Calculated properties

* AlN (F-43m, no. 216), [100] tensile deformation with full transverse and shear relaxation: r2SCAN meta-GGA (remark: past the first instability in r2SCAN) length of the most stretched Al–N bond at 22.5% tensile strain 1.993 Å, length of the most stretched Al–N bond at 25% tensile strain 2.010 Å, length of the most stretched Al–N bond at 27.5% tensile strain 2.027 Å, length of the most stretched Al–N bond at 30% tensile strain 2.046 Å, length of the most stretched Al–N bond at 32.5% tensile strain 2.066 Å, length of the most stretched Al–N bond at 35% tensile strain 2.087 Å